At the vdW-DF-C09 level, RuPt₅ (#123) shows a D(E) averaged from about 0.2 eV below to about 0.2 eV above EF of 1.392 states/eV per atom.
At the hybrid DFT (HSE06) level, a (1 1 0) slab of Hf₅Ru₄Ni (#123) (9.0 Å thin film) shows a D(E) averaged from about 0.2 eV below to about 0.2 eV above EF of 0.526 states/eV per atom.
At the r2SCAN+SOC level, a (1 0 0) slab of Ta₂Pd (#69) (12.7 Å thin film) shows a D(E) averaged from about 0.2 eV below to about 0.2 eV above EF of 0.835 states/eV per atom.
At the DFT (r2SCAN) level, a (101̄0) slab of Zr₂TiAl₃ (#194) (9.3 Å thin film) shows a D(E) averaged from about 0.2 eV below to about 0.2 eV above EF of 0.966 states/eV per atom.
At the hybrid DFT (HSE06) level, a (0001) slab of Cu₂Ni₃Ge₂ (#166) (12.3 Å thin film) shows a D(E) averaged from about 0.2 eV below to about 0.2 eV above EF of 0.292 states/eV per atom.
At the DFT (r2SCAN) level, HfTaNb (I4mm) shows a D(E) averaged from about 0.2 eV below to about 0.2 eV above EF of 1.290 states/eV per atom and a mean Fermi speed of 3.868 10⁵ m/s.
At the DFT (PBEsol) level, a (0 1 0) slab of Ti₅Ge (#65) (6.4 Å thin film) shows a D(E) averaged from about 0.2 eV below to about 0.2 eV above EF of 1.996 states/eV per atom.
According to DFT (PBEsol), a (1 0 0) slab of SnHgS₂ (#2) (7.5 Å thin film) has a D(E) averaged from about 0.2 eV below to about 0.2 eV above EF of 0.268 states/eV per atom.
At the DFT-LDA level, a sheet of TaS5 (P21/m) (1 layer) shows a D(E) averaged from about 0.2 eV below to about 0.2 eV above EF of 0.263 states/eV per atom.
At the hybrid DFT (HSE06) level, the (010) surface of TeSe (P212121) (9.9 Å film) shows a D(E) averaged from about 0.2 eV below to about 0.2 eV above EF of 0.176 states/eV per atom.
According to DFT (r2SCAN), a (1 1 0) slab of Sr₂PdAg (#123) (7.9 Å thin film) (remark: doubtful) has a D(E) averaged from about 0.2 eV below to about 0.2 eV above EF of 0.482 states/eV per atom.
At the DFT (PBEsol) level, a (10-10) film of BaCa3Pd (about 14 Å thick (on the ordered crystal's own axes), with Eu for the outermost Ba) shows a D(E) averaged from about 0.2 eV below to about 0.2 eV above EF of 0.879 states/eV per atom, an electron spin polarization in an energy window around EF of 13.39 % and a maximum local spin moment of 7.158 μB.
At the WC level, BaAuSn (#187) shows a D(E) averaged from about 0.2 eV below to about 0.2 eV above EF of 0.492 states/eV per atom and a mean Fermi speed of 4.918 10⁵ m/s.
According to DFT (r2SCAN), a (1 1 0) slab of Y₂CoZn (#225) (4.8 Å thin film) has a D(E) averaged from about 0.2 eV below to about 0.2 eV above EF of 0.911 states/eV per atom.
According to v2-sregTM, ZrPtZn2 (F-43m) has a D(E) averaged from about 0.2 eV below to about 0.2 eV above EF of 0.406 states/eV per atom and a mean Fermi speed of 3.571 10⁵ m/s.
According to DFT (PBEsol), a (1 0 1) slab of Pd₅Cu₄ (#139) (6.7 Å thin film) has a D(E) averaged from about 0.2 eV below to about 0.2 eV above EF of 0.977 states/eV per atom.